Calculated properties

a-InGaZnO4 (cooling rate 270 K/ps), O atom (neighbours Ga at 1.78 Å (which has 4 O), Ga at 1.79 Å (4 O); 3.39 Å from the defect) at interstitial H (charge -1; as H on metal; nearest metals Zn at 1.6 Å, Zn at 1.8 Å, In at 2.7 Å, Zn at 3.2 Å and Zn at 3.6 Å) | HSE06 on r2SCAN geometries (remark: such values missed their lab check; a learned potential made the glass; the structure isn't a minimum in HSE06; usually not the lowest form at this charge) | C_Q (e²qQ/h) of ¹⁷O: -5.92 MHz | quadrupolar asymmetry: 0.47